Computed values

amorphous SiO₂ with a surface OH density of 4.1 nm⁻², band of the Si-O stretch of O bonded to Hf and Si (the higher in wavenumber of 2 such; one mode per cell) at the reacting site after the step O-H* + O-Hf(NEtMe)3* → (O)2Hf(NEtMe)2* + HNEtMe (earlier: Hf(NEtMe)4 binds at O-H and loses NEtMe as HNEtMe), lateral cell size 1.5 nm² | r²SCAN+rVV10 (remark: one small patch, and a learned potential made the glass; the product may have lower forms) | proportion of the band due to the named motion 58 %